Ta4Nb2C5 (C2/m) | r2SCAN meta-GGA | r2SCAN plasma frequency 3.84 eV | ρ(300 K) for 8 nm × 8 nm wire from r2SCAN 45.3 μΩ·cm | phonon contribution to the resistivity at 77 K (Ziman formula, r2SCAN meta-GGA) 3.92 μΩ·cm | τ_Drude (300 K, r2SCAN) 9.7 fs | temperature coefficient of the phonon-limited resistivity at 300 K in r2SCAN 0.434 % per K | ρ_max/ρ_min over crystal directions in r2SCAN 1.50
ScTcSn4 (I4/mcm), (114) face | r2SCAN meta-GGA | E_vac − EF 3.99 eV
Ga2AlN3 (Cmc21) | rev-vdW-DF2 | volume 11.3 Å³/atom
Ti2V4O9 (P-3c1) | r²SCAN+U, with HSE06's ε∞ | ε(0) 22.5
TaMoN (P4/nmm) | r2SCAN meta-GGA | elastic shear modulus 184 GPa | modulus of elasticity 465 GPa
LiNi4O5 (I4/m) | r²SCAN+U | largest atomic magnetic moment 1.56 Bohr magnetons | magnetization 0.00 T | unsigned degree of spin polarisation at EF 0.00 % | energy of the lowest non-ferromagnetic order relative to the ferromagnetic state -26 meV per magnetic atom
Cu2MgSiSeS3 (Cm) | TASK | computed band-gap energy 2.74 eV
CrB-type YGe | r2SCAN meta-GGA | volume 22.7 Å³/atom
half-Heusler VCoGe | r2SCAN meta-GGA | ε(0) 40.1
BaGeO3 (P6_3/mmc) | r2SCAN meta-GGA | volume 14.1 Å³/atom
FeCo4 (I4/m) | r2SCAN meta-GGA | formation enthalpy -0.08 eV atom⁻¹
Li2Cu2Si (R-3m) | r2SCAN meta-GGA | computed band-gap energy 0.00 eV
HfNb2P (I-4) | r2SCAN meta-GGA | resistivity–MFP product 29.2 10⁻¹⁶ Ω m² | minimum ρλ over the transport axes 28.5 10⁻¹⁶ Ω m² | ρλ along the worst axis 30.6 10⁻¹⁶ Ω m² | spin polarization P of the electric current (P < 0 for minority spin) 0.00 %
MnIrO4 (I4_1md) | Meep, on r²SCAN+rVV10 with the gap of HSE06 | WGP extinction ratio at 365 nm 22.1 dB | wire-grid polarizer transmittance at 365 nm 66 %
Sr2SiS4 (P21/m) | HSE06 hybrid DFT | volume 24.7 Å³/atom
Ba2Pd12As7 (P-3) | r2SCAN meta-GGA | spin polarization P of the electric current (P < 0 for minority spin) 0.00 % | lowest plasma frequency ωp along any direction 2.20 eV | max. eigenvalue of the ωp tensor 3.47 eV | resistivity–MFP product 21.2 10⁻¹⁶ Ω m² | minimum ρλ over the transport axes 13.5 10⁻¹⁶ Ω m² | ρλ along the worst axis 29.5 10⁻¹⁶ Ω m²
TiMn (Pm-3m) | r²SCAN, with independent particles | film k at 193 nm 2.24 | n_film(193 nm) 0.69 | layer thickness d (OD = 3, λ = 193 nm) 51 nm
Li2BaPb3 (P6/mmm), (30-31) face | r2SCAN meta-GGA | surface energy σ 0.46 J m⁻²
Ra3RuO7 (P4/mbm) | r2SCAN meta-GGA | density 8.07 g/cm3 | energy relative to competing phases 122 meV per atom | E_coh 4.71 eV atom⁻¹ | density of states at the Fermi level 0.30 per eV per atom
Mg2ZnS3 (Cc) | Kwant, on bands from HSE06 with spin-orbit coupling | tunneling current density at 0.3 V reverse bias -4.75 log₁₀ of A/cm²
RbBiSiS4 (P2_1/c) | HSE06 hybrid DFT | computed band-gap energy 2.80 eV
BaAs2 (Pc) | Boltzmann equation in the hybrid HSE06 | wave-like tunneling fraction of κL at 300 K from the Boltzmann transport equation with HSE06 49.00 % | κL,max/κL,min at 300 K (HSE06, BTE) 1.39 | smallest principal value of the HSE06 BTE lattice thermal conductivity tensor at 300 K 0.31 W/(m·K) | mean relative phonon linewidth at 300 K (BTE, HSE06) 6.00 % | average lattice thermal conductivity at 300 K (HSE06) 0.40 W/(m·K)
LiNb2B6 (P6/mmm), (11-21) face | r²SCAN+rVV10 | surface energy σ 2.96 J m⁻²
La3Al2 (Immm), (112) surface | r2SCAN meta-GGA | E_vac − EF 3.07 eV